Simulation summary

According to HSE12s, Pt$_{3}$In (space group I4/mmm, no. 139) has a Debye temperature from elastic wave velocities of 218.8 K. Experimentally, Pt3In (Cu3Au type, Pm-3m) has a Debye temperature of 272 K (calorimetric, extrapolated to 0 K).